DFT results

| formula | symmetry | system | method | remark | electron affinity [eV] |
|---|---|---|---|---|---|
| ordered Sn₀.₅Ge₀.₅Se₂ | - | two-dimensional structure | DFT-PBEsol | - | 5.48 |
| trigonal GaB₃N₃P | P3m1, No. 156 | (112̄0) face, 7.2 Å thick layer | optPBE-vdW | - | 4.13 |
| trigonal LaCuS₂ | P3m1, No. 156 | (112̄0) face, 12.1 Å thick layer | TASK | - | 1.53 |
| orthorhombic Ag₂GeTe₃ | Cmc2₁, No. 36 | (110) face, 19.8 Å thick layer | DFT-PBEsol | - | 4.54 |
| monoclinic Sr₃In₂As₄ | C2/m, No. 12 | (110) face, 12.1 Å thick layer | HSE12s | - | 2.51 |
| tetragonal ordered Mg₀.₄Zn₀.₆S | I4̄m2, No. 119 | (100) face, 3.9 Å thick layer | r2SCAN+D3(BJ) | - | 3.05 |
| tetragonal Ag₂HgBr₄ | I4̄2m, No. 121 | (101) face, 10.7 Å thick layer | DFT-PBEsol | - | 4.94 |
| orthorhombic In₂AlAs₃ | Cmc2₁, No. 36 | (110) face, 8.2 Å thick layer | DFT-HSE06 | - | 3.64 |
| orthorhombic CdZn₂Te₃ | Imm2, No. 44 | (010) face, 6.6 Å thick layer | DFT (LDA) | - | 3.97 |
| antiferroelectric KCN | - | (001) face, 10.5 Å thick layer | MVS | - | 1.34 |
| rhombohedral Sc₆TaO₁₂ | R3̄, No. 148 | (112̄0) face, 9.2 Å thick layer | DFT-HSE06 | - | 1.55 |
| tetragonal Sr₂NiO₃Cl | P4/nmm, No. 129 | (100) face, 3.8 Å thick layer | DFT-HSE06 | doubtful | 5.21 |
| monoclinic Ga₃Al₂N₂Sb₃ | Cm, No. 8 | (010) face, 7.7 Å thick layer | DFT-r2SCAN | - | 3.74 |
| tetragonal BaZnTiSe₄ | P4/nbm, No. 125 | (100) face, 12.2 Å thick layer | DFT (LDA) | - | 4.45 |
| rhombohedral BeZn₃S₂Se₂ | R3m, No. 160 | (112̄0) face, 7.6 Å thick layer | HSE03 | - | 3.16 |
| tetragonal ordered Ga₀.₂Al₀.₈N | I4̄, No. 82 | (100) face, 7.0 Å thick layer | rev-vdW-DF2 | - | 5.41 |
| tetragonal CaCuAs | I4₁md, No. 109 | (110) face, 7.2 Å thick layer | DFT-PBEsol | - | 3.67 |
| KBiO2 | C2/c | (100) surface, 15.9 Å film | DFT-r2SCAN | - | 3.20 |
| orthorhombic RuWO₅ | Amm2, No. 38 | (110) face, 5.4 Å thick layer | DFT-PBEsol | - | 5.98 |
| CsMgI3 | P63/mmc | (10-10) surface, 14.1 Å film | DFT-r2SCAN | - | 1.59 |
| trigonal CoAs₂O₆ | P3̄1m, No. 162 | (101̄1) face, 9.1 Å thick layer | DFT-r2SCAN | not the ground state | 5.20 |
| Ag₂PdF₄ | - | (010) thin film, thickness ≈ 9 Å, indices referred to the ordered cell, H substituted for the outermost F | DFT-HSE06 | - | 4.23 |
| Cd4HgSe2Te3 | R3m | (010) surface, 9.0 Å film | PBEsol+D3(BJ) | - | 4.08 |
| KYbS2 | - | (11-20) film, about 8 Å thick | DFT-PBEsol | 4f levels left out | 2.25 |
| Rb₂ZrBr₆ | - | (111) thin film, thickness ≈ 12 Å, indices referred to the ordered cell, K substituted for the outermost Rb | PBEsol+SOC | - | 3.69 |
| monoclinic AuGaS₂ | Cc, No. 9 | (010) face, 8.4 Å thick layer | DFT-r2SCAN | - | 3.96 |
| Pb6STe5 | P-3m1 | (10-10) surface, 3.9 Å film | vdW-DF-cx | - | 4.17 |
| orthorhombic Ba₂HgAsBi | Cmc2₁, No. 36 | (100) face, 9.6 Å thick layer | HISS | - | 2.88 |
| ordered MoS₁.₂₅Se₀.₅Te₀.₂₅ | - | two-dimensional structure | HSEsol | doubtful | 3.64 |
| monoclinic ZrSnS₄ | Cm, No. 8 | two-dimensional structure, 4-layer stack | r2SCAN+D3(BJ) | - | 6.27 |
| rhombohedral La₂ZnVO₆ | R3̄, No. 148 | (112̄0) face, 5.6 Å thick layer | DFT-r2SCAN | - | 2.74 |
| CdBr₂ | - | Zn_Cd in a sheet, 1 out of 12 | r2SCAN+rVV10 | - | 3.57 |